First-principles data

[r²SCAN+rVV10] RbAg2IrCl6 (R-3, No. 148): V/N = 27.7 Å³ per atom